DFT results

compound  case  functional  remark  energy of the initial state relative to the neutral dangling bond alone, H2 in the gas and an electron at the conduction edge of 4H-SiC [eV]
C dangling bond back-bonded to three Si atoms near the interface of SiO2 on the polar (0001) and (000-1) faces of 4H-SiC  0.8 Å into the 4H-SiC from interface 2, the C face, (000-1), of 4H-SiC against SiO2, total charge -1, reaction: C-H + H in a bond of the channel → bare C + H2  DFT-r2SCAN  one path at one site in one model; the bonds that change differ from those named; only one step of a longer route, starting from an intermediate; the same calculation in HSE06 missed its lab check  -2.61